| Crystal | Space group | Case | Theory | Remark | Result |
|---|---|---|---|---|---|
| orthorhombic AuSn4Sb3 | Pmn21, no. 31 | (0 1 0) surface, 8.0 Å film | r2SCAN+SOC | - | ionisation energy 4.63 eV |
| L12-ordered Au3Cu | - | - | r2SCAN | - | DOS within ~0.4 eV of E_F 0.261 states/eV per atom |
| orthorhombic Ga3AlP3As | Pmm2, no. 25 | Pb on the Al site (Pb(Al)), 1 in 4 | SevenNet-l3i5 (machine-learned potential) | - | substitutional energy 1.78 eV |
| cubic Rb2ReCl6 | Fm-3m, no. 225 | (1 1 1) surface, 17.2 Å film | r2SCAN+D3(BJ) | not the ground state; doubtful: it includes the strain energy of another functional's geometry | surface formation energy 0.16 J/m^2 |
| trigonal Mg2Ga2S5 | P-3m1, no. 164 | atomically thin sheet, 2 layers | rVV10 | - | m_e* 0.18 m_0 |
| tetragonal Nb2MnSi2 | P4/mbm, no. 127 | (1 0 0) surface, 9.5 Å film | PBEsol | not the ground state | DOS within ~0.2 eV of E_F 0.795 states/eV per atom; spin polarization near the Fermi level 20.08 %; maximum site-projected spin moment 2.326 Bohr magnetons |
| orthorhombic KLi2Sb | Pmmn, no. 59 | (0 1 0) surface, 14.0 Å film | r2SCAN+rVV10 | - | ionisation energy 3.16 eV |
| rhombohedral ZnBi2MnO6 | R3, no. 146 | Hg on the Zn site (Hg(Zn)), 1 in 4 | HSE06 | - | calculated largest E_g near the Fermi energy 1.948 eV; calculated highest occupied to lowest unoccupied eigenvalue gap 1.948 eV; net spin magnetisation per cell 12 Bohr magnetons; maximum site-projected spin moment 2.730 Bohr magnetons |
| monoclinic WMo3P6As2 | Cm, no. 8 | - | optB88-vdW | - | DOS within ~0.4 eV of E_F 0.201 states/eV per atom |
| LaPtGe2 | Cmcm | (001) surface, 8.8 Å film | rev-vdW-DF2 | - | DOS within ~0.2 eV of E_F 0.490 states/eV per atom |
| tetragonal Zr2ZnAl | I4/mmm, no. 139 | (1 0 0) surface, 8.6 Å film | TASK | - | calculated VBM–CBM gap 0.00 eV |
| rhombohedral CdHg3Se2Te2 | R3m, no. 160 | (11-20) surface, 11.2 Å film | LDA | - | CBM depth below vacuum 4.74 eV |
| Y2ZnSn | P21/m | (010) surface, 8.4 Å film | LDA | - | work function Φ 3.48 eV |
| hexagonal Sr5Ga2Al3Sn | P-6m2, no. 187 | Pb on the Ga site (Pb(Ga)), 1 in 6 | r2SCAN+SOC | - | substitutional energy -0.06 eV |
| monoclinic Ga3AlN2As2 | Pm, no. 6 | - | r2SCAN | - | DOS within ~0.4 eV of E_F 0.102 states/eV per atom |
| MoWO6 | P4mm | V substituting for W, 1 in 4 | PBEsol | doubtful | net spin magnetisation per cell 0.104 Bohr magnetons; maximum site-projected spin moment 0.009 Bohr magnetons |
| rhombohedral RbLi2InCl6 | R-3, no. 148 | (11-20) surface, 12.7 Å film | r2SCAN+rVV10 | - | CBM depth below vacuum 3.70 eV |
| VZnPt7 | Imm2 | - | r2SCAN+rVV10 | - | formation energy -0.38 eV atom⁻¹ |
| cubic ZrTi3N | Pm-3m, no. 221 | neutral Ti vacancy (V(Ti)), 40-atom cell, from the pure elements | HSE06 | doubtful: it includes the strain energy of another functional's geometry | E_f 3.45 eV |
| orthorhombic BaSrPbF6 | Imm2, no. 44 | - | TASK | - | calculated VBM–CBM gap 7.09 eV |
| triclinic LiCl2 | P-1, no. 2 | (1 0 0) surface, 7.0 Å film | HSE06 | - | CBM depth below vacuum 3.79 eV |
| monoclinic Ti4Mo3 | Cm, no. 8 | (0 1 0) surface, 6.3 Å film | r2SCAN | - | mean distance to the closest neighbouring atom 2.551 Å; film thickness (nucleus to nucleus) 4.722 Å; closest atom–atom distance 2.447 Å |
| triclinic Ir6Cu6Al11Ga | P1, no. 1 | close pair | r2SCAN+D3(BJ)-ATM | doubtful: the cells may differ in a second way, such as a distortion that only some of them made, so their differences needn't come from the stated change | binding energy E_b of the defect pair (negative for attraction) -0.183 eV |
| orthorhombic Ag2SbS3 | Imm2, no. 44 | (0 1 0) surface, 11.8 Å film | PBEsol | doubtful: the cell's symmetry or starting geometry may have kept it from a lower structure | DOS within ~0.2 eV of E_F 0.258 states/eV per atom |